tetragonal Pd$_2$GeSi (P4mm, No. 99), (110) surface, 9.6 Å thick by HSE06 → mean density of states in a window of roughly ±0.2 eV centred on E$_F$ 0.181 states/eV per atom